Compound	Symmetry	Method	Bulk modulus [GPa]
BaAgBiS3	P21/m	PET-MAD-S 1.6 (machine-learned potential)	42